Computed values

Calculations on Zn2PtAg in P4/mmm with GGA-PBEsol yield a basal-plane ρλ of 13.73 10⁻¹⁶ Ω m², a product of resistivity and electron mean free path along the c direction of 9.074 10⁻¹⁶ Ω m², a νH of 0.344, a polycrystalline P-wave velocity of 4.138 km/s, a transverse sound velocity vt of the polycrystalline aggregate of 2.017 km/s and a θD^el of 275.8 K.

Calculations on ZnV3 in P4/mmm, tetragonal with r2SCAN meta-GGA yield a basal-plane ρλ of 7.683 10⁻¹⁶ Ω m² and a product of resistivity and electron mean free path along the c direction of 13.23 10⁻¹⁶ Ω m².